Computed values

We ran PBE on Mo$_{4}$Cr$_{2}$CN [P$\bar{3}$m1, #164] (lattice fixed to that of Ti$_{4}$Cr$_{2}$CN) (remark: doubtful) and found that its density of electronic states g(E) within roughly 0.2 eV on either side of the Fermi level is 0.904 states/eV per atom.